Calculated properties

At the DFT-HSE06 level, H_Ge in α-germanium (remark: a charge may not be stable; this method missed its lab check) shows a lowest stable charge of -3 e. At the DFT-r2SCAN level, Mnᵢ in Mo₂N (dimolybdenum nitride) (I4₁/amd, tetragonal) (remark: not checked against measurements; the host's order may not be its lowest; the perfect host can distort, which makes this less sure; a lower, rearranged form of the interstitial may be missing) shows a solution energy (against bulk Mn) of 4.13 eV. At the DFT-r2SCAN level, an In atom (bonded to 5 O; 2.98 Å from the defect) at interstitial H (charge -1; as a hydroxyl; nearest metals In at 2.6 Å, In at 2.6 Å, In at 2.8 Å, In at 2.9 Å and In at 3.0 Å) in amorphous In-Ga-Zn-O (In:Ga:Zn = 10:1:1) (remark: not checked against measurements; a learned potential made the glass; it may ionize in a larger cell; metals trap two of the electrons, and in HSE06 such forms are almost never as stable as charge +1; includes a lasting rearrangement of the glass; without the cell's charged background, about 0.2 eV higher per unit of positive charge; with the core hole its sign may differ) shows an initial-state In 1s binding-energy shift (relative to its element's mean in the defect-free film) of 0.17 eV and an initial-state In 1s binding-energy shift (relative to the same atom without the defect) of 0.14 eV. At the r2SCAN+rVV10 level, monoclinic (P21/c) ZrO2 with Y on 6.25% of the cation sites and Ta on 6.25% of the cation sites (stress-free, one quasi-random Zr28Y2Ta2O64 cell) shows a mean Born effective charge of Y of 3.99 e, a mean Born effective charge of Zr of 5.30 e, a mean Born effective charge of Ta of 6.32 e and a mean Born effective charge of O of -2.64 e. According to RPBE//rev-vdW-DF2, Ti₇Cl₁₆ (Pnnm, orthorhombic) (remark: not checked against measurements; open d shells are described poorly without a U) has a formation energy of -1.44 eV per atom. According to LC-ωPBE-D3(BJ)/SMD//B3LYP-D4, the aqueous cleavage of the Si-Ge bond of SiH(GeH3)(SiH3)-GeH3 (a cluster model of SiGe) by OH⁻ (3 further explicit waters, etchant at 1 mol/L, direct path with no adduct) (remark: this method missed its lab check; ωB97M-V's barriers for Ge and SiGe are far above those from measured etch rates) has a Gibbs energy barrier at 25 °C (largest rise from the reactants or any minimum reached first) of 74.5 kJ/mol and a log10 of the Eyring rate per bond in s⁻¹ (25 °C, 1 mol/L of etchant) of -0.3. According to transition-state theory on RPBE//r2SCAN+rVV10, the reaction NMe2* + H* → HNMe2 (ligand's removal by adsorbed hydrogen; following HNMe2 → NMe2* + H*) on bare Mo(110) (1.12 nm² cell) (remark: not checked against measurements; the products lie above the transition state) has a log10 of the rate constant of crossing the barrier in s⁻¹ (100 °C) of -7.8, a log10 of the rate constant of crossing the barrier in s⁻¹ (200 °C) of -3.3, a log10 of the rate constant of crossing the barrier in s⁻¹ (300 °C) of -0.4 and a log10 of the rate constant of crossing the barrier in s⁻¹ (400 °C) of 1.7. According to DFT-r2SCAN, an unsaturated bond on a C atom bonded to three Si atoms, close to the interface of Al₂O₃ on 4H-SiC(0001) (1.0 Å into the 4H-SiC from interface 2, the C face, (000-1), of 4H-SiC against Al2O3, total charge +1, reaction: among the atoms of C-H + H on an anion, a step that breaks C-H, O-Al and O-H and forms C-H, O-H and Al-O) (remark: one path at one site in one model; a more direct path may be much lower; only H's modes are counted; not checked against measurements) has a zero-point correction to the forward barrier (with hydrogen) of -0.195 eV, a zero-point correction to the forward barrier (with deuterium) of -0.138 eV, a zero-point correction to the reverse barrier (with hydrogen) of -0.201 eV, a zero-point correction to the reverse barrier (with deuterium) of -0.142 eV, a zero-point correction to the reaction energy (with hydrogen) of 0.006 eV and a zero-point correction to the reaction energy (with deuterium) of 0.004 eV. At the PBEsol ΔSCF on r2SCAN+rVV10 geometries level, an I atom (bonded to Hf; one of 4 alike) of intact adsorbed HfI4 on 4H-SiC(0001), with one OH on each top Si atom (coverage 1.02 per nm²) (remark: not checked against measurements; an idealized termination) shows a core-level I 3d5/2 binding-energy shift (relative to I bonded to Hf in gaseous HfI4) of -3.02 eV. According to r2SCAN + transition-state theory with a kT/h prefactor, V_O near the orthorhombic HfO₂(100)/amorphous SiO₂ interface (0.3 Å into the orthorhombic HfO2 from interface 1, total charge +1, reaction: H in the O vacancy → the vacancy + H on a nearby anion) (remark: one path at one site in one model; not checked against measurements) has a log10 of the zero-point-corrected forward rate per second (at 125 °C) of -1.7, a log10 of the zero-point-corrected forward rate per second (at 400 °C) of 4.5, a log10 of the zero-point-corrected reverse rate per second (at 125 °C) of 6.5 and a log10 of the zero-point-corrected reverse rate per second (at 400 °C) of 9.3. According to RPBE//rev-vdW-DF2, surface-bound NH on silicon-terminated CoSi₂(111) (remark: the same calculation in rev-vdW-DF2 missed its lab check) has a formation energy (against NH3(g) and H2(g)) of 0.66 eV. According to PBE0-D3(BJ)/SMD//B3LYP-D4, the aqueous cleavage of the Si-O bond of Si(CH3)3-OSi(OH)3 (a cluster model of a silylated oxide or low-k film) by water (helped by NH4⁺) (reactants plus 3 explicit H2O, etchant conc. 1 M, direct non-adduct route) (remark: this method missed its lab check) has a Gibbs energy barrier at 25 °C (largest rise from the reactants or any minimum reached first) of 129.7 kJ/mol and a log10 of the Eyring rate per bond in s⁻¹ (25 °C, 1 mol/L of etchant) of -9.9. At the r2SCAN+rVV10 level, Hf₀.₅Zr₀.₅O₂:Gd (Pca2₁, 6.25% cation-site substitution, 1.56% of O sites vacant for charge balance) (no applied stress, one SQS realization with cell contents Hf₁₅Zr₁₅Gd₂O₆₃) shows a mean Bader charge of Gd of 2.20 e, a mean Bader charge of Hf of 2.73 e, a mean Bader charge of Zr of 2.68 e and a mean Bader charge of O of -1.36 e. At the scalar-relativistic r2SCAN level, an isolated neutral Ge–Sn atom pair (lowest-energy electronic state found) shows an energy of the next electron configuration found above the lowest (2.2 Å apart) of 0.41 eV. According to B3LYP-D4/C-PCM with no outer waters, the aqueous [Ti(NH₃)(OH)₄] complex (trigonal-bipyramidal geometry, singlet state) has a O-H bond length of the most positive H of 0.969 Å, a zero-point energy of 230.5 kJ/mol and a coordination number of Ti of 5. According to r2SCAN+rVV10, the reaction Si-N + HBr → Si-Br + H-N of one molecule with one Si-N bond in glassy Si₂N₂O (at one 1.75 Å bond picked as typical, with the attacked Si bonded to 2 O and 2 N, and the leaving N to 3 Si at angles of 131° and 132° to the bond, at the transition state) (remark: a learned potential made the glass) has a Bader charge of the attacked Si of 2.96 e, a Bader charge of the leaving N of -1.96 e, a Bader charge of the molecule's Br of -0.56 e and a Bader charge of the transferred H of 0.40 e. According to rev-vdW-DF2//r2SCAN+rVV10, the reaction O-H* + MoO2Cl2 → O-MoO2Cl* + HCl at a full inhibitor layer of acetic acid (bound by AcOH + OH* → C2H3O2* + H2O; 3.9 per nm²), less one molecule per cell, on amorphous Ta₂O₅ with 4.7 OH/nm² (lateral cell area: 1.27 nm²) (remark: not checked against measurements; one patch of a glass that a learned potential made; other bonds change too; the slab has a lower form) has a reaction energy (from the separated reactants to the adsorbed products) of -0.71 eV and a reaction energy (from the separated reactants to the separated products) of -0.44 eV. According to LAK on r2SCAN geometries, an O atom (bonded to 2 Ga and 1 Zn; 2.74 Å from the defect) at interstitial H (charge -1; as H on metal; nearest metals Zn at 1.6 Å, In at 1.9 Å, In at 3.0 Å, Zn at 3.3 Å and Zn at 3.3 Å) in amorphous In-Ga-Zn oxide (In:Ga:Zn = 2:2:1) (remark: such values missed their lab check; a learned potential made the glass; usually not the lowest form at this charge; includes a lasting rearrangement of the glass) has a quadrupole coupling C_Q of ¹⁷O of 5.21 MHz. At the rev-vdW-DF2//r2SCAN+rVV10 level, Zr(NMe2)4 adsorbed on amorphous HfO2 with 6.7 OH per nm² (undissociated, 0.84 molecules/nm²) (remark: not checked against measurements; one small patch, and a learned potential made the glass; at best metastable, as a reacted form is lower in r2SCAN+rVV10; a bond of the surface opens) shows an adsorption energy (negative if bound) of -1.86 eV. At the LAK on r2SCAN geometries level, an O atom (bonded to 1 In, 1 Ga and 1 Zn at 1.80 to 2.10 Å) in amorphous InGaZnO4 (cooled at 3 K/ps) (defect-free, quenched sample 7) (remark: such values missed their lab check; a learned potential made the glass) shows a quadrupole coupling C_Q of ¹⁷O of 5.23 MHz. At the r2SCAN+rVV10 level, co-substituted antipolar Pbca-ZrO₂ with Y at a cation fraction of 6.25% and F at an anion fraction of 3.12% (no applied stress, one SQS realization with cell contents Zr₃₀Y₂O₆₂F₂) (remark: not checked against measurements) shows an energy relative to the polar Pca21 phase of -11.4 meV per formula unit. At the transition-state theory on r2SCAN+rVV10 level, the ligand transfer F* + NbCl5 → Cl* + NbFCl4, which hands Cl to a top Ga atom (originally bonded to 3 F and 2 O) on fluorinated (010)-oriented beta-phase Ga₂O₃, fluorine areal density 11.6×10¹⁴ cm⁻² (lateral cell area of 1.37 nm²) (remark: this method missed its lab check on barriers; a higher saddle may lie on the way; a lower path may exist; the products lie above the transition state; the surface is metastable, as it has a lower form) shows a log10 of the rate constant of crossing the barrier in s⁻¹ (from the adsorbed state, 150 °C) of 6.4, a log10 of the rate constant of crossing the barrier in s⁻¹ (from the adsorbed state, 250 °C) of 7.5 and a log10 of the rate constant of crossing the barrier in s⁻¹ (from the adsorbed state, 350 °C) of 8.2. According to r2SCAN with HSE06 band edges, Taᵢ in Al₇GaN₈ (Cm, monoclinic) (ordered alloy, under the most favorable growth conditions for the defect, Δμ_Ta = -1.4 eV relative to the elemental phase) (remark: a lower state may be missing; an unsure finite-size correction; the guest may have taken a host atom's site; not checked against measurements) has a formation energy with Fermi level at valence band top (charge +4) of 1.10 eV. According to scalar-relativistic LDA, an isolated neutral Se–Rb atom pair (lowest-energy state found, zero impact parameter, as a function of c.m. collision energy) (remark: not checked against measurements) has a distance of closest approach (at 1000 eV) of 0.618 Å and a distance of closest approach (at 3000 eV) of 0.4338 Å. At the ωB97M-V//r2SCAN+rVV10 level, SiH₄ on amorphous Al₂O₃ with fluorine at 7.2 per nm² (undissociated, 0.90 molecules/nm²) (remark: not checked against measurements; one small patch, and a learned potential made the glass; the surface is metastable, as it has a lower form) shows an adsorption energy (negative if bound) of -0.46 eV. At the DFT-r2SCAN level, the Σ5 (310)[001] symmetric tilt grain boundary in β-Sn (remark: not checked against measurements; r2SCAN puts another bulk phase lower; a lower structure may exist; the work of separation may be too high; may not be converged; may depend on the cell's size; the boundary is a wide layer) shows a work of separation of 0.75 J/m². At the DFT (LDA) level, Al,Sc-codoped polar orthorhombic (Pca2_1) HfO₂ with Al on 6.25% and Sc on 6.25% of the cation sites and compensating vacancies on 3.12% of the O sites (zero external stress, one Hf₂₈Al₂Sc₂O₆₂ SQS supercell, one domain, index 1 for the long axis and 3 for the polar axis, pointing along P relative to fluorite) (remark: not checked against measurements; the polar phase is strongly distorted) shows an elastic constant C44 of 61 GPa, an elastic constant C55 of 63 GPa and an elastic constant C66 of 75 GPa. According to rev-vdW-DF2//r2SCAN+rVV10, the reaction C4H12NSi* + H2O → C4H13NSi + OH* at a full inhibitor layer of bis(dimethylamino)dimethylsilane (bound by SiMe2(NMe2)2 → SiC4H12N* + C2H6N*; 1.3 per nm²) on clean (110) surface of tungsten (lateral cell area: 1.48 nm²) (remark: r2SCAN+rVV10 missed its lab check on layers' densities and losses; the products lie above the transition state) has an activation barrier (from the adsorbed state) of 0.23 eV and a transition-state energy (relative to the separated reactants) of 0.04 eV. At the DFT-r2SCAN level, the Va_Si–Hᵢ pair in alpha-quartz silicon dioxide (P3₂21, trigonal) (charge -3, C1 symmetry, local vibrational mode: the highest of 3, mainly a stretch of O-H) (remark: may depend on the cell's size and k-points; rough, as the stretch pulls hard on its neighbours) shows a harmonic wavenumber of 2249 cm-1, a harmonic wavenumber (D in place of the defect's H) of 1668 cm-1 and a harmonic wavenumber (¹⁸O in place of ¹⁶O at an O 1.05 Å from the defect's H) of 2239 cm-1. According to HSE06 at r2SCAN's lattice, interstitial H in monoclinic ZrO2 (P21/c) (charge -1, C1 symmetry) has a mean distance from H to 2 Zr neighbours (for the defect's H) of 2.013 Å. At the DFT-r2SCAN level, the extrinsic SF on (111) in Ag (elemental silver) (Fm3̄m, cubic) (remark: rough) shows an expansion normal to the fault of 0.02 Å. According to r2SCAN+rVV10, the reaction Ru(C6H6)(chd) → Ru(chd)* + C6H6* (Ru(C6H6)(chd) = (benzene)(1,3-cyclohexadiene)ruthenium) at a full inhibitor layer of acetylacetone (enol) (bound by Hacac → C5H7O2* + ½ H2; 2.5 per nm²) on clean (0001) surface of ruthenium (lateral cell area: 1.57 nm²) (remark: not checked against measurements; from a constrained structure, not a true saddle; the inhibitors move aside, over an unknown barrier; the true top may be higher) has a transition-state energy (relative to the separated reactants) of 1.67 eV, an activation barrier (from the adsorbed state) of 2.56 eV and a shift of the transition-state energy by the inhibitor (inhibited less uninhibited surface, each at its best site) of 4.77 eV.